DFT results

Calculations on trigonal Ti8Al4CN3 (space group P-3m1) with r²SCAN yield a hyperbolic bandwidth of 0.00 eV, a chroma in the L*a*b* color space of 4, a L* of 74, an a* (CIE 1976 L*a*b*) of -3, a CIE b* of -3 and a minimum plasma energy over polarizations of 2.20 eV.